{"compound": "reaction of RuF5 with SiHCl3 to form Ru(SiCl3)F4 and HF in the gas phase", "method": "PW6B95-D3(BJ)//ωB97X-D3(BJ)", "remark": "not checked against measurements; a species has a lower, rearranged form", "ΔH of reaction at 298 K [kJ/mol]": -154.3}